MS-PBEl gives an isolated sheet of trigonal TaVCSe₂ (space group P3m1) (1 layer thick) a density of states within about 0.2 eV of the Fermi energy of 0.211 states/eV per atom.